DFT results

compound, space group, case, theory, substitution energy [eV]
YGa₂N₃, P3m1, "Ga-site Zn (site 2 of 2), site fraction 1/8", SevenNet-l3i5 (machine-learned potential), 1.57